DFT results

Within r²SCAN+rVV10, tantalum cluster (n = 5) on a monolayer WS2 support (lowest form found, unreacted with the surface) (remark: this method missed its lab check; rests on an intact structure that is metastable against reacting with the surface; the program warned about an electronic state) is found to have an energy to detach one atom as an isolated adatom of 3.56 eV.

5-atom Sb cluster on the Ru(0001) surface (lowest form found, unreacted with the surface) was studied in r²SCAN+rVV10 (remark: this method missed its lab check; a larger cell may hold a lower, longer shape), where its energy to detach one atom as an isolated adatom equals -0.07 eV.

a 6-atom W cluster on the hydroxylated α-Al2O3(0001) surface (bridging OH density 15.3 nm⁻²) (lowest form found, unreacted with the surface) was studied in r²SCAN+rVV10 (remark: this method missed its lab check; may include a change of the surface itself; rests on an intact structure that is metastable against reacting with the surface), where its energy to detach one atom as an isolated adatom equals 4.88 eV.

a 4-atom Mo cluster on α-cristobalite SiO2(101) with 4.9 NH2 per nm² (lowest form found, unreacted with the surface) was studied in rev-vdW-DF2 (remark: the same calculation in r2SCAN+rVV10 missed its lab check; may include a change of the surface itself; rests on an intact structure that is metastable against reacting with the surface; the surface is metastable, as it has a lower form), where its energy to detach one atom as an isolated adatom equals 4.54 eV.

Within PBEsol, a Ru cluster with 5 atoms on θ-TaN(0001), the next N sites being fully occupied by NH (lowest form found, unreacted with the surface) (remark: the same calculation in r2SCAN+rVV10 missed its lab check; rests on an intact structure that is metastable against reacting with the surface; an idealized termination) is found to have an energy to detach one atom as an isolated adatom of 2.61 eV and an energy to split into adsorbed clusters of 3 and 2 atoms of 3.46 eV.

iridium cluster (n = 3) on a monolayer WSe2 support (lowest form found, unreacted with the surface) was studied in rev-vdW-DF2 (remark: the same calculation in r2SCAN+rVV10 missed its lab check; rests on an intact structure that is metastable against reacting with the surface), where its energy to detach one atom as an isolated adatom equals 2.50 eV.

Ni_6 cluster on the bare TiN(111) surface with Ti as the outermost layer (lowest form found, unreacted with the surface) was studied in PBEsol (remark: the same calculation in r2SCAN+rVV10 missed its lab check; includes a change of the slab's own moment; the program warned about an electronic state; the slab's magnetism may be an artefact), where its energy to detach one atom as an isolated adatom equals 0.68 eV.

Within r²SCAN+rVV10, a 4-atom Cu nanocluster on NH2- and H-functionalized Si(100)-(2×1) (one of each per dimer, all NH2 along one edge of the row) (lowest form found, unreacted with the surface) (remark: this method missed its lab check; an atom lies within the surface; may include a change of the surface itself; includes the cost of raising sunken adatoms to the surface; rests on an intact structure that is metastable against reacting with the surface) is found to have an energy to detach one atom as an isolated adatom of 0.67 eV.

Within r²SCAN+rVV10, 6-atom Re cluster on the W(110) surface (lowest form found, unreacted with the surface) (remark: this method missed its lab check; the program warned about an electronic state) is found to have an energy to detach one atom as an isolated adatom of 0.63 eV.